Crystal, Symmetry, System, Method, Volume [Å³ per atom]
HfZr5GaSb2 (hafnium zirconium gallium antimonide), "Amm2, No. 38", ε_biax = -3% in the (001) plane, HSE06, 20.9
intermetallic Sc3Pd2Al4, "P-6, No. 174", -, AM05, 17.5
intermetallic FeCo3Al2, "P4/mmm, No. 123", "ε_[001] = +1%, uniaxial", WC, 11.4
CsRbCu2F6 (cesium rubidium copper fluoride), "I422, No. 97", under an applied pressure of 2 GPa, r²SCAN+SOC, 14.5